Calculated properties

At the r2SCAN+rVV10 level, NdHg(111) [Pm-3m] on ZnV2O6(10-1) [C2/m] shows a minimum distance across the interface d_min of 2.15 Å.
At the r2SCAN+rVV10 level, RbSmSe2(10-14) [R-3m] on Cu2O(110) [Pn-3m] shows a minimum distance across the interface d_min of 2.21 Å and an interface dipole potential of -0.480 eV.
According to r2SCAN+rVV10, P-6m2 TaN(10-10) on R-3m BaTiF6(11-20) has a minimum distance across the interface d_min of 2.37 Å and an interface dipole potential of 0.623 eV.
According to r2SCAN+rVV10, V3B2(100) [P4/mbm] on InGaZnO4(11-20) [R3m] has a minimum distance across the interface d_min of 1.91 Å and an interface dipole potential of -0.493 eV.
At the r2SCAN+rVV10 level, ScGe(010) [Cmcm] on Cu2WS4(001) [I-42m] shows a minimum distance across the interface d_min of 2.65 Å and an interface dipole potential of -1.59 eV.
According to r2SCAN+rVV10, P-6m2 MoP(10-10) on Fm-3m CaS(100) has a minimum distance across the interface d_min of 2.15 Å and an interface dipole potential of 1.47 eV.
At the r2SCAN+rVV10 level, P-3m1 ZrTe2(0001) on Pn-3m SiC2N4(100) shows a minimum distance across the interface d_min of 2.78 Å.
According to r2SCAN+rVV10, ScSe(100) [Fm-3m] on Ba2ZnO3(001) [C2/c] has a minimum distance across the interface d_min of 1.93 Å and an interface dipole potential of 1.90 eV.